| crystal | space group | system | functional | remark | result | experiment |
|---|---|---|---|---|---|---|
| MoPt2-type VNi<sub>2</sub> | - | (110) surface plane, film 4.1 angstroms in thickness | MEAM (force field) | - | γ<sub>surf</sub> 2.00 J m-2 | - |
| ordered Hf<sub>0.5</sub>Zr<sub>0.5</sub>Se<sub>2</sub> | C2/m, monoclinic | 2D form, 1L nanosheet | r2SCAN+rVV10 | doubtful: it includes the strain energy of another functional's geometry | heat of formation -1.49 eV atom⁻¹ | - |
| anatase titanium dioxide | - | (110) surface plane, film 6.7 angstroms in thickness | PBE | - | γ<sub>surf</sub> 1.19 J m-2 | TiO2 (anatase, I41/amd): mean surface energy = 0.74 J/m² (anhydrous surface) |
| InGaAlN3 | Cm | - | PBE | - | heat of formation -0.63 eV atom⁻¹ | - |
| YLuSc<sub>2</sub>O<sub>6</sub> | R3, rhombohedral | - | PBEsol | - | electron effective mass 2.49 m_0 | - |
| AlB<sub>3</sub>P<sub>2</sub>As<sub>2</sub> | R3m, rhombohedral | (11-20) surface plane, film 8.5 angstroms in thickness | HSE06 | - | EA 4.44 eV | - |
| ordered Hf<sub>0.25</sub>Zr<sub>0.5</sub>Ti<sub>0.25</sub>O<sub>2</sub> | I-4, tetragonal | antimony-on-titanium substitution, 1/4 substitution | PBEsol | - | M<sub>tot</sub> per cell 0.999 μ_B; highest spin magnetic moment among all atomic sites 0.237 μ_B | - |
| TiSnS<sub>4</sub> | Imma, orthorhombic | - | PET-OMat-S (machine-learned potential) | - | cell volume per atom 22.3 Å³/atom | - |